When BaSb2Te4 (space group R-3m) is calculated with r²SCAN+rVV10 (remark: without LO-TO splitting), the highest optical phonon frequency at Γ is 166 cm⁻¹.
When scheelite-type calcium molybdate (space group I41/a) ((001) biaxial strain, ε = -2%) is calculated with r2SCAN meta-GGA, the strain perpendicular to the (001) plane is 1.616 %.
When LaYTl2S4 (space group P2/m) (+0.8% biaxial strain in the (001) plane) is calculated with r2SCAN meta-GGA, the atomic volume is 28 Å³/atom.
We ran LAK on ordered GaP0.2As0.6Sb0.2 (space group Imm2) (remark: doubtful: it includes the strain energy of another functional's geometry) and found that its formation energy from the elements is -0.4 eV/atom.
We ran PBEsol+DMFT on Cu2CrInO4 (space group C2/m) (remark: not the ground state) and found that its max. long-lived d moment (PM state) is 2.961 Bohr magnetons and its maximum short-time (τ = 0) d-shell moment is 3.092 Bohr magnetons.
We ran DFT (PBEsol) on In5AlAs2Sb4 (space group P3m1) (in the Ga5AlAs2Sb4 lattice) (remark: without LO-TO splitting) and found that its highest optical phonon frequency at Γ is 368 cm⁻¹.
When Ge2ScSbSe5 (space group R3m) is calculated with rVV10 (remark: doubtful: differences from other cells or methods may come from unequal k-meshes, smearings or other settings), the min. optical phonon freq. at Γ (imag. as negative) is 25.71 cm⁻¹.
When Ba2LaTaO6 (space group Fm-3m) is calculated with DFT (PBEsol) (remark: without LO-TO splitting), the highest optical phonon frequency at Γ is 820 cm⁻¹.
When CoCu (space group Amm2) is calculated with PBEsol+DMFT, the max. long-lived d moment (PM state) is 1.112 Bohr magnetons, the maximum short-time (τ = 0) d-shell moment is 1.659 Bohr magnetons and the QP mass enhancement is 2.831.
We ran r2SCAN meta-GGA on SrAu2Ga (space group R-3m) and found that its phonon-limited in-plane resistivity ρab at 300 K is 12.98 micro-ohm cm, its c-axis electron-phonon resistivity at 300 K is 104.1 micro-ohm cm, its dimensionless electron–phonon coupling λel-ph is 0.682 and its electronic MFP λe (T = 300 K) is 6.738 nm.
We ran r²SCAN+SOC on YTlGeBr6 (space group P312) and found that its theoretical bandgap is 3.2 eV.
When Na2GaI3 (space group Immm) is calculated with HSE06 hybrid DFT, the theoretical bandgap is 3.2 eV.